First-principles data

| crystal | space group | functional | energy of formation [eV per atom] |
|---|---|---|---|
| Mn4FeAl2O | P-3m1 | PBEsol | -0.28 |